{"formula": "InGaZnO4 in the amorphous phase", "case": "O atom (bonded to 1 Ga and 2 Zn; 3.00 Å from the defect) at interstitial H (charge -1; as a hydroxyl; nearest metals Zn at 2.3 Å, Zn at 2.5 Å, Zn at 2.6 Å, In at 2.7 Å and Ga at 3.3 Å)", "xc": "r²SCAN", "remark": "not checked against measurements; a learned potential made the glass; it may ionize in a larger cell; metals trap two of the electrons, and in HSE06 such forms are almost never as stable as charge +1; without the cell's charged background, about 0.2 eV higher per unit of positive charge; with the core hole its sign may differ", "O 1s XPS binding energy shift (initial-state approximation) referenced to the mean of all O sites in the defect-free film [eV]": -0.60, "initial-state O 1s core-level binding energy shift relative to the same atom in the defect-free structure [eV]": -0.23}
{"formula": "beta-trisilicon tetranitride", "case": "Se atom occupying a N lattice site (Se_N), at the N site with 3 Si neighbors (average distance 1.74 Å), spin moment 0 μB in the -1 charge state and 1 μB in the -2 charge state, with the -1 charge state in a metastable structure", "xc": "HSE", "remark": "it has rearranged away from the named sites; one charge is never the lowest (negative U)", "(-/2-) thermodynamic transition level above the valence band edge [eV]": 4.26, "(-/2-) thermodynamic transition level below the conduction band edge [eV]": 1.51}